According to vdW-DF-cx, cupric oxide in P4_2/mmc (+1.5% biaxial strain in the (001) plane) has an electronic DOS in a window of about ±0.2 eV centered on the Fermi energy of 0.531 states/eV per atom, a mean magnitude of the group velocity on the Fermi surface of 3.113 10⁵ m/s, a ΔE vs. the undeformed cell of 2.478 meV/atom and a mean in-plane stress (negative in compression) of 2.677 GPa.